First-principles data

gas-phase reaction GeCl3(OtBu) → GeCl3(OH) + Me2C=CH2
functional: transition-state theory on ωB97M(2)//PBE0-D3(BJ)
remark: not checked against measurements
base-10 logarithm of the high-pressure limiting rate constant (in s⁻¹) at 200 °C: -8.2
base-10 logarithm of the high-pressure limiting rate constant (in s⁻¹) at 300 °C: -4.3
base-10 logarithm of the high-pressure limiting rate constant (in s⁻¹) at 400 °C: -1.6

TiN(111), with a full layer of NH in the places of the next N, band of the bend of NH bonded to three Ti (the 2nd highest in wavenumber of 3 such; 10 modes per cell), 0.9 nm² cell
functional: PBEsol
remark: such values missed their lab check in r2SCAN+rVV10; an idealized termination; less sure, as it couples to atoms that were held
intensity-weighted mean harmonic frequency: 612 cm⁻¹

wurtzite AlN with Dy on 4.17% of the cation sites, stress-free, one quasi-random Al46Dy2N48 cell, single domain
functional: r²SCAN+rVV10
remark: this method missed its lab check
piezoelectric coefficient d33: 5.9 pm/V
piezoelectric coefficient d31: -2.4 pm/V
piezoelectric coefficient d15: -3.0 pm/V
effective thin-film piezoelectric constant d33,f, clamped in plane, along c: 4.36 pm/V

gaseous PGMEA⁻, doublet, in loosely held pieces, anion of: 1-methoxy-2-propyl acetate
functional: ωB97X-D3(BJ)
remark: the ion is at best metastable
least positive Hirshfeld charge at a single O center: -0.41 e
highest q_Hirshfeld among the O atoms: -0.21 e
lowest Hirshfeld spin population (Nα − Nβ) on one O atom: 0.00
highest oxygen atomic spin population (Hirshfeld): 0.04

zinc indium gallium oxide ZnInGaO4 [#160], As_Zn, ordered model, charge +1, no free-carrier scattering, 1e20 defects/cm³, averaged over directions
functional: PBEsol (partly with r²SCAN force constants) + T-matrix and Boltzmann transport
remark: the same calculation in r2SCAN missed its lab check on dopants that give free carriers; the real, disordered material conducts heat much less well; rough, as it relaxed to another structure than r2SCAN's; that move may be an artifact of one k-point
lattice thermal conductivity κL at room temperature in the mass-only approximation for defect scattering: 23.1 W/(m·K)

the gas-phase reaction Al(N(CH3)2)2(Me-amd) → Al(N(CH3)2)(Me-amd) + N(CH3)2, Me-amd: N,N'-dimethylacetamidinate
functional: a collision-limit estimate on CCSD(T)//PBE0-D3(BJ) with Lindemann falloff
remark: not checked against measurements
log10 of the upper-bound first-order rate constant (s⁻¹) at 300 °C under 100 Pa of N2: -15.7

Al(dmap)(CH3)2 adsorbed on Al/Ni-terminated NiAl(110), dmap: 1-dimethylamino-2-propoxide
functional: r²SCAN+rVV10//rev-vdW-DF2
remark: the same calculation in rev-vdW-DF2 missed its lab check
adsorbate binding energy (negative = attractive): -1.53 eV
energy of formation from Al(s), CH4(g), H2O(g), NH3(g) and H2(g): 3.25 eV

O vacancy with 2 added H atoms near the amorphous Al2O3/amorphous InGa3Zn2O8 interface, 1.2 Å into the amorphous Al2O3 from interface 1
functional: HSE06
remark: one site in one model
integrated spin density in charge state 0: 0.00 Bohr magnetons

amorphous carbon-doped silicon oxide (SiCOH) with a methyl/Si molar ratio of two thirds (represented by Si27C18O45H54), reaction Si-CH3 + H2O → Si-OH + CH4 of one molecule with one Si-CH3 bond, at one 1.83 Å bond picked for a low transition state, with the attacked Si bonded to 3 O and 1 C, and the leaving C to 3 H and 1 Si at angles of 111°, 111° and 111° to the bond
functional: transition-state theory on r²SCAN+rVV10
remark: not checked against measurements; the glass is a bond-switching model; no tunnelling or back reaction
lg A at 25 °C (prefactor A in s⁻¹, incl. ZPVE contribution): 13.1
decadic logarithm of the rate coefficient in s⁻¹ for a molecule in the site neighbouring the bond at 400 °C: -2.7
reaction rate per bond at 400 °C in equilibrium with a gas reservoir at 1 bar (log10 of the value in s⁻¹): -7.0
lg A at 400 °C (prefactor A in s⁻¹, incl. ZPVE contribution): 11.9
decadic logarithm of the rate coefficient in s⁻¹ for a molecule in the site neighbouring the bond at 900 °C: 3.2
reaction rate per bond at 900 °C in equilibrium with a gas reservoir at 1 bar (log10 of the value in s⁻¹): -2.0

F-43m phase of GaAs with Si-for-As substitution at 6.25% of the As positions (doping level 1.4×10²¹ cm⁻³), periodic array of neutral dopants, at the undoped r2SCAN lattice
functional: r²SCAN
remark: not checked against measurements
SOC correction to EV − EF in a rigid-band model of the pristine host at equal hole density: 0.102 eV

α-quartz SiO2 [P3221], interstitial B, charge +1, C1 symmetry, local vibrational mode: the 2nd highest of 3
functional: r²SCAN
remark: its lab check passed, but had no case like this; the structure may be metastable in r2SCAN
harmonic frequency ω: 1333 cm⁻¹
mode wavenumber in the harmonic approximation (defect B as B-10 rather than B-11): 1350 cm⁻¹

hydroxyl-covered anatase TiO2(001) with a terminal OH density of 4.7 × 10¹⁴ cm⁻², N atom (in NH4, which has no bond to the surface; bonded to 4 H; donating 3 H bonds to O) of reacted NH3 (turned into NH4 (with H from the slab, with no bond to the surface)), coverage 0.78 per nm²
functional: HSE06 ΔSCF on r²SCAN+rVV10 geometries
remark: not checked against measurements; the real surface's full reconstruction is left out; other products may be lower
N 1s binding energy shift relative to N bonded to 3 H in gas-phase NH3: 2.04 eV